According to HSE06, on the structure from r²SCAN, ilmenite-type NaNbO3 (R-3) has an ion-clamped dielectric constant from the HSE06 hybrid functional of 3.57.
At the HSE06, on the structure from r²SCAN level, NaAlF4 (P21/m) shows an ion-clamped dielectric constant from the HSE06 hybrid functional of 1.86.
At the HSE06, on the structure from r²SCAN level, NaLaSiO4 (Pnma) shows an ion-clamped dielectric constant from the HSE06 hybrid functional of 2.84.
At the HSE06, on the structure from r²SCAN level, LiTlMoO4 (R3) shows an ion-clamped dielectric constant from the HSE06 hybrid functional of 3.13.
At the HSE06, on the structure from r²SCAN+rVV10 level, AgAu3S2 (R-3m) shows an ion-clamped dielectric constant from the HSE06 hybrid functional of 7.15.
According to HSE06, on the structure from r²SCAN, CaLaAlO4 (I4mm) has an ion-clamped dielectric constant from the HSE06 hybrid functional of 3.77.
At the HSE06, on the structure from r²SCAN+rVV10 level, K2NaAlF6 (Fm-3m) shows an ion-clamped dielectric constant from the HSE06 hybrid functional of 1.92.
At the HSE06, on the structure from r²SCAN level, LuInF6 (R-3) shows an ion-clamped dielectric constant from the HSE06 hybrid functional of 1.98.
According to HSE06, on the structure from r²SCAN, NaB2AsO6 (R-3) has an ion-clamped dielectric constant from the HSE06 hybrid functional of 2.88.
According to HSE06, on the structure from r²SCAN, LiC2O2 (I-4) has an ion-clamped dielectric constant from the HSE06 hybrid functional of 3.05.
According to HSE06, on the structure from r²SCAN, K2NiF4-type K2MgF4 has an ion-clamped dielectric constant from the HSE06 hybrid functional of 1.92.
At the HSE06, on the structure from r²SCAN+D4 level, ScOI (Pmmn) shows an ion-clamped dielectric constant from the HSE06 hybrid functional of 4.24.
According to HSE06, on the structure from r²SCAN+rVV10, Be2AlF7 (R-3) has an ion-clamped dielectric constant from the HSE06 hybrid functional of 1.72.
According to HSE06, on the structure from r²SCAN, CuZnP (F-43m) has an ion-clamped dielectric constant from the HSE06 hybrid functional of 14.68.
At the HSE06, on the structure from r²SCAN+rVV10 level, KLiSiF6 (P312) shows an ion-clamped dielectric constant from the HSE06 hybrid functional of 1.77.
At the HSE06, on the structure from r²SCAN level, cubic CdO2 (Pa-3) shows an ion-clamped dielectric constant from the HSE06 hybrid functional of 3.50.
According to HSE06, on the structure from r²SCAN+rVV10, NaPF6 (P63) has an ion-clamped dielectric constant from the HSE06 hybrid functional of 1.66.
According to HSE06, on the structure from r²SCAN, CsGaO2 (Cmc21) has an ion-clamped dielectric constant from the HSE06 hybrid functional of 2.71.
At the HSE06, on the structure from r²SCAN level, CdSnTeO6 (P312) shows an ion-clamped dielectric constant from the HSE06 hybrid functional of 3.65.
According to HSE06, on the structure from r²SCAN, Na2CaSiO4 (P213) has an ion-clamped dielectric constant from the HSE06 hybrid functional of 2.58.
According to HSE06, on the structure from r²SCAN, KNa2B3O6 (C2/c) has an ion-clamped dielectric constant from the HSE06 hybrid functional of 2.30.
At the HSE06, on the structure from r²SCAN level, HgGaF4 (P-1) shows an ion-clamped dielectric constant from the HSE06 hybrid functional of 2.61.
According to HSE06, on the structure from r²SCAN, HfRe2O9 (P-4m2) has an ion-clamped dielectric constant from the HSE06 hybrid functional of 2.93.
At the HSE06, on the structure from r²SCAN level, Sc(CN2)F (Pmmm) shows an ion-clamped dielectric constant from the HSE06 hybrid functional of 3.34.
According to HSE06, on the structure from r²SCAN, LuBi(PO4)2 (P3221) has an ion-clamped dielectric constant from the HSE06 hybrid functional of 3.07.
At the HSE06, on the structure from r²SCAN+rVV10 level, Na3AlF6 (Fm-3m) shows an ion-clamped dielectric constant from the HSE06 hybrid functional of 1.79.
According to HSE06, on the structure from r²SCAN, Na5Si(PO4)3 (R32) has an ion-clamped dielectric constant from the HSE06 hybrid functional of 2.40.
At the HSE06, on the structure from r²SCAN level, rhombohedral CuScO2 shows an ion-clamped dielectric constant from the HSE06 hybrid functional of 4.65.
At the HSE06, on the structure from r²SCAN+rVV10 level, KLiBeF4 (P63) shows an ion-clamped dielectric constant from the HSE06 hybrid functional of 1.77.
At the HSE06, on the structure from r²SCAN level, BeTe (F-43m) shows an ion-clamped dielectric constant from the HSE06 hybrid functional of 6.78. In experiments on it, the electronic permittivity is 7 (zinc blende, 298 K, infrared reflection).
According to HSE06, on the structure from r²SCAN, CsLaW2O8 (P-3m1) has an ion-clamped dielectric constant from the HSE06 hybrid functional of 2.57.